PBEsol run on Mn2Fe2Ni3 intermetallic (#160), 15 GPa finished: net spin moment = 0.34 Bohr magnetons per atom
r2SCAN run on cubic AlF6K3, under biaxial strain of +2% in the (001) plane finished: strain energy per atom = 3.403 meV per atom, mean in-plane stress (negative in compression) = 2.122 GPa